Computed values

When Al2 Be1 N4 Si1 in Pc is calculated with r²SCAN, the hole self-trapping energy is 0.24 eV and the depth of the self-trapped hole's level is 1.43 eV. When Bi2ZnO4 in P42/mbc is calculated with HSE06, the theoretical band gap is 3.58 eV. We ran HSE06 on lanthanum iridium oxide (La3IrO6) in Ia-3 and found that its theoretical least direct gap is 1.87 eV and its density is 7.28 g/cm³. We ran r²SCAN on BaTcO3 in Pm-3m and found that its volume is 13.1 Å³ per atom.